Simulation summary

When KRbTeO₃ in P321 is calculated with DFT (r2SCAN), the electron DOS mass mde is 2.1 m₀, the Nc at 300 K is 7.8e+19 per cm³, the energy separation to the next conduction band is 0.79 eV, the hole mass is 5.9 m₀, the mdh* is 5.8 m₀ and the valence band effective density of states Nv at 300 K is 3.5e+20 per cm³.
When C₁₁H₂₀N₂O₃ in P1 is calculated with r2SCAN+rVV10, the electron DOS mass mde is 8.2 m₀, the Nc at 300 K is 5.9e+20 per cm³, the energy separation to the next conduction band is 0.29 eV, the hole mass is 6.0 m₀, the mdh* is 13 m₀ and the valence band effective density of states Nv at 300 K is 1.2e+21 per cm³.
We ran r2SCAN+U+rVV10 on CeFe2Cl8 in C2/m and found that its electron DOS mass mde is 15 m₀, its Nc at 300 K is 1.5e+21 per cm³, its energy difference from the first conduction band to the next with the same spin is 0.13 eV, its hole mass is 14 m₀, its mdh* is 8.5 m₀ and its valence band effective density of states Nv at 300 K is 6.3e+20 per cm³.
We ran r2SCAN+rVV10 on YBa₂CsBr₈ in P2/m and found that its electron DOS mass mde is 2.3 m₀, its Nc at 300 K is 9e+19 per cm³, its energy separation to the next conduction band is 0.18 eV, its hole mass is 2.0 m₀, its mdh* is 3.7 m₀ and its valence band effective density of states Nv at 300 K is 1.8e+20 per cm³.
We ran DFT (r2SCAN) on NbCs₂O₄H in Cmc2₁ and found that its electron DOS mass mde is 0.57 m₀, its Nc at 300 K is 1.1e+19 per cm³, its energy separation to the next conduction band is 0.70 eV, its hole mass is 15 m₀, its mdh* is 14 m₀ and its valence band effective density of states Nv at 300 K is 1.3e+21 per cm³.
When YLiI₃ in P2₁/m is calculated with r2SCAN+rVV10, the electron DOS mass mde is 2.4 m₀, the Nc at 300 K is 9.1e+19 per cm³, the energy difference from the first conduction band to the next with the same spin is 0.05 eV, the hole mass is 5.1 m₀, the mdh* is 4.6 m₀ and the valence band effective density of states Nv at 300 K is 2.5e+20 per cm³.
We ran r2SCAN+rVV10 on Rb3KCu2Sb2 in Pm and found that its electron DOS mass mde is 0.52 m₀, its Nc at 300 K is 9.4e+18 per cm³, its energy separation to the next conduction band is 0.24 eV, its hole mass is 3.1 m₀, its mdh* is 4.1 m₀ and its valence band effective density of states Nv at 300 K is 2e+20 per cm³.
When KFeAs2O7 in P-1 is calculated with r2SCAN+U, the electron DOS mass mde is 13 m₀, the Nc at 300 K is 1.2e+21 per cm³, the energy difference from the first conduction band to the next with the same spin is 0.00 eV, the energy offset to the CBM of the other spin channel is 0.10 eV, the hole mass is 18 m₀ and the mdh* is 11 m₀.